DFT results

With hybrid DFT (HSE06), we obtain for orthorhombic Ga2In2SbTe3 in Imm2 (remark: doubtful: it includes the strain energy of another functional's geometry) a ΔEf of -0.22 eV per atom.
Calculations on Fe5Pt4Ni in P4/mmm (-0.75% uniaxial strain along [001]) with DFT (PBEsol) yield an average lateral strain of 0.236 %.